Simulation summary

the reaction Si2Cl6* → 2 SiCl3* on Co/Si-terminated CoSi(100) precovered with 13.7 Si per nm², 1.17 nm² cell by harmonic transition-state theory on rev-vdW-DF2 (remark: this method missed its lab check on clean surfaces' barriers; the barrier may be too low, as DFT didn't follow the whole path; DFT didn't follow the whole path; may be too fast, as any rise to the separated fragments isn't counted) -> lg(k_fwd/s⁻¹) at 200 °C 7.0, lg(k_fwd/s⁻¹) at 300 °C 7.9, lg(k_fwd/s⁻¹) at 400 °C 8.6, log10 γ at 300 °C, γ = reaction probability per gas-surface collision -4.1
reaction SiH2I2* → SiH2I* + I* on Si-terminated IrSi(011) (axes b < a < c) precovered with 4.4 PF3 per nm², lateral cell area: 1.57 nm² by RPBE//rev-vdW-DF2 (remark: it binds differently on the clean surface; the clean surface's value is doubtful) -> coverage-induced shift of the transition-state energy from its clean-surface value, both relative to the gas phase 2.42 eV
wurtzite GaN (space group P63mc), Ge on Ga's site next to Mn on Ga's site, charge +1, spin 2, about C1 symmetry, nucleus: Ga with 4 N at 1.94 to 1.95 Å, 3.16 Å from the atom with the most spin by HSE06 (remark: the isotropic part lacks core polarization) -> isotropic hf interaction constant a of ⁶⁹Ga 15.0 MHz, b(⁶⁹Ga) (axial hf term, A∥ = a + 2b) 1.03 MHz
a-In-Ga-O (cation ratio In:Ga = 1:2), O atom (bonded to 2 In and 2 Ga; to 1 In and 2 Ga without the defect; 2.58 Å from the defect) at an O vacancy holding one H (charge +1; as H on metal; the missing O was bonded to 1 In and 3 Ga; nearest metals Ga at 1.9 Å, Ga at 1.9 Å, Ga at 2.2 Å, In at 2.3 Å and Ga at 3.4 Å) by HSE06 on r2SCAN geometries (remark: such values missed their lab check; a learned potential made the glass) -> C_Q(¹⁷O) -1.35 MHz
HfO2/SiO2 bilayer on (001)-oriented Si0.75Ge0.25 epitaxially strained to the Si lattice, Si atom (bonded to 2 O at 1.61 to 1.89 Å, 1 S at 2.06 Å and 1 Si at 2.35 Å; bonded to the added S; at the Si0.75Ge0.25/SiO2 interface at the channel's upper face) at a Si dangling bond (backed by one Ge, one O and one Si) with added S (charge +1; at the Si0.75Ge0.25/SiO2 interface at the channel's upper face) in a stack by r2SCAN ΔSCF on HSE06 geometries (remark: atoms' shifts narrowly missed their lab check; one small model of the interface; the alloy is an ordered stand-in; the defect has rebonded away from its first site; the frozen core made Si's shifts 12% too large in test molecules) -> defect-induced shift in the Si 2p binding energy of the same atom 1.78 eV
gallium antimonide, vacant Ga site, lowest-energy configuration for each charge state by HSE06 (remark: not checked against measurements) -> (2-/3-) charge transition level above the VBM 0.41 eV, pressure coefficient of ε(-2/-3) − E_V 10 meV/GPa, d[E_C − ε(-2/-3)]/dP 143 meV/GPa
magnesium oxide, Au at the Mg position, total magnetization (μB): 0 for q = +3, 1 for q = +2 by DD-r2SCAN (remark: such values missed their lab check) -> emission linewidth at 0 K for electron capture by the +3 charge state 0.76 eV
Al2SbAs (space group P-4m2, No. 115), B at the Sb position, alloy with ordered site occupancies by DD-RSH-CAM (remark: a further charge may be stable) -> highest stable charge q 0.00 e, lowest thermodynamically stable charge state -2 e